Simulation summary

r2SCAN-L gives a neutral He interstitial in Ta4CoSi [P4/mcc] (24-atom cell, from the pure elements) (remark: doubtful: it includes the strain energy of another functional's geometry) a defect formation energy of 3.9 eV.

HSE06 predicts that the (001) facet of Zr<sub>2</sub>NbCN<sub>2</sub> [I4/mmm] (13.7 Å thin film) has a computed band gap of 0.0 eV.